First-principles data

Task: estimate the r2SCAN+rVV10 result for a single Cr adatom at an A step (with a square microfacet) of Ir(111).
Answer: distance to the closest Ir atom at the foot of the step 2.53 Å, Bader charge at the step's foot 0.95 e and absolute value of the Hirshfeld magnetic moment at the step's foot 3.50 μB